Relaxed structures from a DFT study of N on P's site at the P core of the 30° Shockley partial in InP (F-43m)

They can include metastable forms and reference structures, such as a clean host or a free molecule. Learned potentials proposed many of the starting structures, and made any amorphous part.

The defect in the dipole's cell (In288NP287), relaxed in r2SCAN:
576
Lattice="22.3452 -20.4671 0.9988 21.172 20.4671 -0.9253 0 0 16.707" pbc="T T T"
P 13.014 9.782 -0.402
P 27.522 9.796 -0.253
In 15.437 10.627 -0.281
In 29.916 10.682 -0.348
P 15.468 13.197 -0.263
P 17.889 6.375 -0.228
P 25.146 6.378 -0.188
In 20.304 7.221 -0.189
In 27.543 7.247 -0.241
P 20.289 9.779 -0.209
In 22.703 10.635 -0.202
P 22.717 13.19 -0.167
In 17.897 14.038 -0.181
In 25.128 14.058 -0.202
P 22.806 2.965 -0.101
In 25.203 3.825 -0.117
P 17.967 16.6 -0.096
P 25.169 16.607 -0.118
In 20.4 17.467 -0.069
P 13.305 -0.445 0.05
In 22.932 0.412 0.031
In 13.463 -2.978 0.27
In 27.978 -3.003 0.26
P 30.526 -7.25 0.402
In 11.145 -6.389 0.445
P 11.101 -3.869 0.426
P 32.978 -3.769 0.406
In 32.946 -6.361 0.5
P 8.745 -7.252 0.618
In 6.397 -2.948 0.748
In 35.421 -2.94 0.838
P 6.565 -0.407 0.884
In 4.199 0.425 0.941
P 42.937 -0.439 1.081
In 40.549 0.427 1.137
P 35.587 -0.389 1.22
P 4.442 2.979 1.243
In 6.92 3.745 1.314
P 6.942 6.331 1.425
In 35.926 3.908 1.508
P 35.973 6.45 1.548
In 9.368 7.178 1.618
P 11.884 2.913 1.736
P 33.521 3.132 1.698
In 31.137 7.322 1.717
P 31.13 9.857 1.729
In 11.797 10.648 1.669
P 9.797 -0.561 1.812
In 14.278 3.805 1.85
P 14.246 6.373 1.767
P 28.762 6.398 1.838
In 16.664 7.219 1.849
P 16.658 9.783 1.817
In 26.311 10.639 1.844
In 28.808 3.844 1.922
P 21.522 6.371 1.907
In 23.929 7.224 1.901
P 23.905 9.778 1.885
In 19.077 10.63 1.876
P 19.101 13.191 1.908
P 26.308 13.186 1.878
In 21.52 14.049 1.927
P 31.259 -0.462 2.032
P 19.172 2.97 1.953
P 26.422 2.968 1.974
In 21.58 3.814 1.977
P 21.58 16.607 2.015
In 24.002 17.479 1.987
P 16.886 -0.423 2.132
P 24.163 -0.45 2.125
In 19.293 0.417 2.113
In 26.55 0.415 2.111
In 21.951 -16.625 2.24
In 12.075 0.359 2.15
P 19.53 -17.484 2.28
P 22.011 -14.067 2.33
In 24.435 -13.223 2.341
P 19.581 -7.236 2.348
In 21.991 -6.396 2.338
P 21.921 -3.841 2.26
In 17.063 -2.972 2.279
In 24.329 -3.003 2.278
In 33.498 0.666 2.33
In 17.209 -13.178 2.388
P 24.447 -10.662 2.372
P 17.203 -10.631 2.413
In 19.613 -9.789 2.369
In 26.873 -9.831 2.422
P 26.855 -7.266 2.39
In 14.734 -6.371 2.426
P 29.226 -3.855 2.372
P 14.671 -3.824 2.369
In 31.639 -2.973 2.418
In 12.362 -9.752 2.541
In 29.274 -6.42 2.469
In 9.922 -2.952 2.527
P 31.73 -10.703 2.567
P 12.327 -7.205 2.555
P 34.166 -7.235 2.611
In 7.537 -6.414 2.72
In 36.6 -6.413 2.817
P 7.553 -3.884 2.8
P 36.663 -3.845 2.901
In 39.115 -3.014 3
In 7.856 0.391 3.039
P 3.016 -0.429 3.055
In 0.624 0.427 3.122
P 39.359 -0.46 3.211
In 36.979 0.385 3.292
P 8.112 2.936 3.455
P 37.102 2.963 3.547
In 34.773 7.304 3.646
P 10.584 6.303 3.736
In 10.572 3.707 3.752
In 32.376 4.003 3.817
P 32.349 6.524 3.797
In 12.997 7.197 3.835
P 13.009 9.778 3.777
In 29.923 10.674 3.836
In 27.549 7.246 3.93
P 27.525 9.795 3.923
In 15.434 10.623 3.896
P 15.464 13.192 3.913
P 15.525 2.964 3.97
P 30.041 2.97 3.985
In 17.941 3.812 4.029
P 17.887 6.372 3.952
P 25.151 6.377 3.988
In 20.303 7.22 3.989
P 20.286 9.779 3.968
In 22.7 10.634 3.975
P 22.713 13.192 4.011
In 17.891 14.034 3.999
In 25.125 14.055 3.978
P 22.812 2.966 4.073
In 25.208 3.823 4.055
P 17.956 16.596 4.091
P 25.172 16.61 4.067
In 20.384 17.463 4.112
P 27.741 -0.458 4.225
P 20.562 -0.437 4.192
In 15.648 0.412 4.222
In 22.957 0.413 4.202
In 30.121 0.396 4.163
P 23.145 -17.48 4.322
In 25.58 -16.63 4.327
In 20.704 -2.988 4.339
P 13.23 -0.432 4.343
In 18.329 -16.621 4.377
P 25.64 -14.068 4.431
In 20.81 -13.208 4.422
P 23.209 -7.249 4.433
In 18.37 -6.385 4.435
P 25.562 -3.857 4.383
P 18.305 -3.835 4.357
In 27.973 -3.006 4.432
P 18.396 -14.062 4.459
In 28.075 -13.244 4.496
P 28.097 -10.671 4.52
P 20.817 -10.65 4.455
In 16 -9.781 4.509
In 23.234 -9.807 4.456
P 15.967 -7.236 4.492
In 25.627 -6.417 4.466
In 13.458 -2.975 4.46
P 13.594 -10.626 4.591
In 30.522 -9.819 4.633
P 30.534 -7.237 4.574
P 32.989 -3.74 4.554
In 11.115 -6.342 4.658
In 32.951 -6.334 4.666
P 11.052 -3.778 4.682
P 8.735 -7.254 4.799
In 6.421 -3.011 4.92
In 35.46 -2.984 4.997
P 6.632 -0.453 5.118
In 33.598 0.66 5.138
In 4.233 0.427 5.164
P 42.91 -0.443 5.263
In 40.53 0.43 5.327
P 35.842 -0.473 5.428
P 4.431 2.984 5.426
In 6.875 3.825 5.505
In 35.964 3.92 5.646
P 6.927 6.388 5.61
P 35.984 6.46 5.716
In 9.367 7.19 5.793
In 11.795 10.656 5.843
P 11.833 2.878 5.928
P 33.58 3.108 5.869
P 14.228 6.349 5.946
In 31.137 7.31 5.902
P 31.132 9.842 5.913
In 14.262 3.777 6.03
In 28.812 3.838 6.047
P 28.76 6.391 6.012
In 16.651 7.206 6.026
P 16.649 9.772 5.995
In 26.31 10.631 6.019
P 19.19 2.973 6.129
P 26.425 2.967 6.149
P 21.527 6.375 6.082
In 23.933 7.225 6.073
P 23.904 9.778 6.061
In 19.07 10.621 6.054
P 19.093 13.183 6.087
P 26.301 13.179 6.059
In 21.511 14.043 6.106
P 31.495 -0.379 6.242
In 21.594 3.821 6.15
P 21.565 16.601 6.192
In 23.982 17.475 6.166
P 16.977 -0.438 6.268
P 24.164 -0.448 6.314
In 19.362 0.421 6.269
In 26.552 0.415 6.301
In 21.945 -16.618 6.414
P 21.926 -3.839 6.441
In 17.098 -2.988 6.441
P 19.525 -17.48 6.451
P 22.011 -14.06 6.505
In 24.433 -13.21 6.517
P 24.451 -10.649 6.548
In 19.618 -9.786 6.547
P 19.583 -7.233 6.527
In 21.994 -6.394 6.516
P 14.714 -3.859 6.509
P 29.258 -3.826 6.539
In 24.336 -3.001 6.456
In 12.094 0.379 6.527
In 17.221 -13.175 6.557
P 17.207 -10.628 6.592
In 26.877 -9.818 6.6
P 26.868 -7.25 6.566
In 14.758 -6.405 6.587
In 29.289 -6.397 6.64
In 31.673 -2.923 6.573
P 31.729 -10.694 6.743
In 12.378 -9.812 6.687
P 12.363 -7.277 6.68
P 34.164 -7.228 6.78
In 7.535 -6.446 6.91
In 9.93 -3.102 6.9
In 36.603 -6.429 7.001
P 7.528 -3.908 7.01
P 36.666 -3.863 7.089
In 39.109 -3.008 7.187
P 2.967 -0.43 7.223
In 0.586 0.433 7.291
In 7.658 0.435 7.296
P 39.362 -0.453 7.428
In 37.006 0.466 7.487
P 8.084 2.958 7.611
P 9.924 -0.635 7.742
P 37.124 3.014 7.72
In 34.775 7.304 7.815
In 32.359 3.944 7.934
P 10.574 6.308 7.911
In 10.562 3.719 7.955
P 32.364 6.476 7.969
In 12.993 7.197 8.013
P 13.006 9.778 7.95
In 29.914 10.647 8.017
P 15.553 2.968 8.14
P 17.893 6.384 8.127
In 27.543 7.234 8.102
P 20.285 9.781 8.146
P 27.516 9.781 8.1
In 15.433 10.617 8.078
P 15.466 13.186 8.099
P 30.015 3.004 8.157
In 17.959 3.829 8.199
In 25.207 3.824 8.226
P 25.144 6.375 8.165
In 20.308 7.225 8.164
In 22.698 10.631 8.153
P 22.703 13.185 8.189
In 17.893 14.033 8.179
In 25.112 14.041 8.159
P 25.133 16.591 8.243
In 30.189 0.459 8.273
P 22.811 2.965 8.252
P 17.959 16.597 8.272
In 20.39 17.465 8.299
P 20.552 -0.433 8.392
P 27.815 -0.444 8.389
In 15.851 0.43 8.371
In 22.949 0.413 8.388
P 23.131 -17.476 8.501
In 25.563 -16.621 8.512
P 18.307 -3.833 8.542
In 20.707 -2.985 8.519
P 13.518 -0.491 8.456
In 18.364 -16.604 8.558
P 25.632 -14.061 8.609
P 18.405 -14.049 8.638
In 20.82 -13.2 8.602
P 20.824 -10.642 8.633
In 23.242 -9.801 8.636
P 23.219 -7.241 8.611
In 18.369 -6.386 8.616
In 25.638 -6.408 8.643
P 25.581 -3.845 8.56
In 13.55 -3.043 8.622
In 27.998 -2.999 8.599
In 28.064 -13.231 8.695
P 28.092 -10.661 8.705
In 15.995 -9.786 8.688
P 15.965 -7.239 8.679
P 32.968 -3.757 8.728
P 13.583 -10.622 8.783
In 30.519 -9.82 8.813
P 30.527 -7.238 8.751
In 11.183 -6.562 8.821
In 32.947 -6.354 8.842
P 11.229 -4.055 8.827
P 8.744 -7.287 8.978
In 6.36 -3.007 9.11
In 35.42 -3.022 9.16
P 6.399 -0.453 9.298
In 4.067 0.453 9.37
P 35.724 -0.454 9.529
P 42.934 -0.442 9.471
In 40.554 0.431 9.525
P 4.409 2.993 9.607
In 6.872 3.801 9.702
In 35.996 3.94 9.822
P 6.924 6.367 9.795
In 33.558 0.678 9.935
P 35.981 6.47 9.894
P 9.975 -0.65 9.989
P 33.573 3.159 10.049
In 9.362 7.182 9.978
In 11.794 10.645 10.022
P 11.889 2.905 10.079
P 14.243 6.372 10.118
In 31.146 7.295 10.069
P 31.136 9.831 10.094
In 14.293 3.807 10.198
In 28.793 3.856 10.233
P 28.76 6.403 10.192
In 16.663 7.218 10.205
P 16.655 9.781 10.177
P 23.907 9.782 10.238
In 19.075 10.627 10.234
In 26.313 10.639 10.195
P 26.315 13.187 10.23
P 19.183 2.974 10.309
P 26.419 2.968 10.324
In 21.588 3.823 10.327
P 21.524 6.377 10.26
In 23.931 7.23 10.251
P 19.097 13.187 10.268
In 21.516 14.043 10.289
P 21.571 16.6 10.378
In 23.989 17.473 10.359
P 16.96 -0.431 10.516
P 24.188 -0.443 10.482
P 31.393 -0.433 10.45
In 12.254 0.381 10.472
In 19.348 0.424 10.48
In 26.581 0.419 10.458
P 19.533 -17.477 10.64
In 21.953 -16.617 10.606
P 21.932 -3.835 10.619
In 17.109 -2.982 10.634
In 24.343 -2.998 10.632
P 22.011 -14.058 10.688
In 17.225 -13.17 10.736
In 24.435 -13.215 10.706
P 24.451 -10.652 10.73
In 19.619 -9.784 10.723
P 26.865 -7.252 10.749
P 19.587 -7.231 10.706
In 21.998 -6.391 10.693
P 14.73 -3.861 10.725
P 29.252 -3.832 10.723
P 17.207 -10.625 10.771
In 26.876 -9.821 10.79
In 14.759 -6.407 10.78
In 29.286 -6.406 10.822
In 9.988 -3.11 10.828
In 31.681 -2.995 10.78
P 31.726 -10.7 10.921
In 12.381 -9.814 10.905
P 12.368 -7.28 10.939
P 34.161 -7.235 10.959
In 7.546 -6.419 11.076
P 7.572 -3.882 11.144
In 36.596 -6.424 11.178
P 36.647 -3.848 11.262
In 7.833 0.356 11.273
In 39.097 -3.015 11.36
P 2.973 -0.439 11.479
In 0.596 0.431 11.52
P 39.292 -0.45 11.582
In 36.941 0.484 11.652
P 8.149 2.889 11.755
P 37.107 3.023 11.907
In 34.783 7.291 12.009
In 10.598 3.697 12.126
P 10.585 6.293 12.081
P 32.364 6.479 12.15
P 13.008 9.773 12.129
In 32.324 3.955 12.157
In 12.997 7.19 12.192
In 29.924 10.685 12.188
P 15.528 2.964 12.32
P 29.99 3.007 12.34
P 17.889 6.373 12.305
P 25.148 6.385 12.34
In 20.304 7.222 12.344
In 27.544 7.257 12.281
P 20.291 9.78 12.323
P 27.527 9.804 12.277
In 15.43 10.623 12.256
In 22.705 10.637 12.332
P 15.458 13.195 12.277
In 25.139 14.061 12.335
P 22.809 2.969 12.425
In 17.942 3.813 12.381
In 25.201 3.833 12.402
P 22.726 13.193 12.366
In 17.887 14.035 12.356
P 17.946 16.599 12.448
P 25.203 16.612 12.41
In 30.139 0.473 12.513
In 20.378 17.46 12.474
P 27.784 -0.453 12.573
P 20.57 -0.436 12.57
In 15.666 0.414 12.567
In 22.96 0.417 12.554
P 23.141 -17.477 12.69
In 18.358 -16.601 12.739
In 25.578 -16.631 12.715
P 18.312 -3.835 12.73
P 25.574 -3.846 12.741
In 20.71 -2.988 12.7
P 13.263 -0.444 12.664
P 25.636 -14.069 12.797
P 18.396 -14.047 12.819
In 20.813 -13.198 12.782
P 20.818 -10.641 12.813
In 23.236 -9.801 12.815
P 23.213 -7.241 12.79
In 18.372 -6.387 12.796
In 25.632 -6.409 12.824
In 13.482 -2.989 12.778
In 27.991 -3.008 12.787
In 28.077 -13.26 12.893
P 28.095 -10.683 12.888
In 16 -9.784 12.872
P 15.971 -7.239 12.866
P 30.524 -7.245 12.932
P 32.969 -3.773 12.93
P 13.596 -10.642 12.975
In 30.517 -9.828 12.993
In 11.133 -6.354 13.002
In 32.946 -6.372 13.027
P 11.092 -3.803 13
P 8.744 -7.242 13.155
In 6.447 -2.96 13.274
In 35.418 -3.01 13.351
P 6.765 -0.435 13.47
In 4.349 0.396 13.515
P 42.864 -0.444 13.64
P 35.689 -0.44 13.718
In 40.485 0.434 13.698
P 4.469 2.962 13.779
In 6.948 3.701 13.89
In 35.983 3.937 14.03
P 6.953 6.3 13.971
P 35.976 6.468 14.092
In 9.369 7.173 14.147
In 33.531 0.68 14.242
P 33.557 3.164 14.246
In 31.139 7.311 14.248
In 11.795 10.644 14.199
P 11.818 2.824 14.268
P 14.223 6.325 14.296
P 16.649 9.765 14.348
P 31.133 9.846 14.261
In 14.231 3.74 14.381
In 28.775 3.867 14.431
P 21.53 6.378 14.437
P 28.755 6.411 14.365
In 16.642 7.195 14.379
In 23.936 7.235 14.43
P 23.918 9.79 14.416
In 19.07 10.619 14.407
In 26.324 10.66 14.374
P 19.099 13.182 14.437
P 26.339 13.211 14.411
P 19.183 2.974 14.484
P 26.404 2.969 14.497
In 21.589 3.822 14.505
In 21.519 14.042 14.457
P 21.585 16.6 14.539
In 24.008 17.474 14.51
P 16.935 -0.431 14.644
P 31.36 -0.449 14.634
In 19.328 0.421 14.633
In 26.536 0.418 14.636
P 24.153 -0.449 14.66
In 11.795 0.24 14.716
P 19.518 -17.479 14.819
In 21.943 -16.619 14.782
P 21.923 -3.839 14.802
In 17.072 -2.981 14.8
In 24.332 -3.001 14.812
N 9.922 -0.685 14.777
P 22.005 -14.06 14.864
In 17.219 -13.17 14.923
In 24.429 -13.214 14.881
P 24.448 -10.653 14.905
In 19.615 -9.784 14.906
P 26.862 -7.257 14.924
P 19.58 -7.232 14.89
In 14.745 -6.376 14.947
In 21.991 -6.395 14.874
P 14.683 -3.832 14.882
P 29.243 -3.84 14.907
P 17.203 -10.624 14.957
In 26.875 -9.825 14.962
In 29.282 -6.413 15.004
In 31.672 -3.008 14.98
P 31.729 -10.708 15.095
In 12.371 -9.781 15.058
P 12.35 -7.243 15.058
P 34.162 -7.238 15.142
In 9.951 -2.76 15.108
In 7.568 -6.354 15.262
In 36.592 -6.408 15.358
P 7.601 -3.816 15.352
P 36.637 -3.833 15.454
In 39.09 -3.008 15.54
P 3.002 -0.435 15.543
In 0.62 0.43 15.627
In 8.248 0.209 15.686
P 39.268 -0.446 15.771
In 36.898 0.463 15.896
P 8.197 2.831 15.984
P 37.097 3.011 16.101
In 34.764 7.316 16.197
In 10.597 3.733 16.302
P 10.595 6.319 16.262
P 32.35 6.493 16.322
In 32.319 3.963 16.365
In 13.007 7.202 16.363
P 15.528 2.963 16.494
P 29.981 3.004 16.508
In 17.937 3.816 16.552
P 27.737 -0.455 16.729
P 20.531 -0.433 16.746
In 15.678 0.409 16.704
In 30.093 0.463 16.68
P 23.151 -17.48 16.851
In 18.342 -16.609 16.922
In 25.592 -16.638 16.859
P 25.566 -3.854 16.915
P 18.284 -3.826 16.902
In 20.687 -2.986 16.875
P 18.395 -14.055 16.998
P 25.642 -14.074 16.958
In 28.084 -13.265 17.036
In 20.81 -13.205 16.96
P 20.818 -10.648 16.988
In 15.986 -9.77 17.049
In 23.235 -9.807 16.991
P 15.949 -7.221 17.039
P 23.211 -7.248 16.965
In 18.356 -6.379 16.974
In 25.628 -6.414 16.999
P 28.097 -10.688 17.053
P 13.574 -10.606 17.147
In 30.519 -9.832 17.165
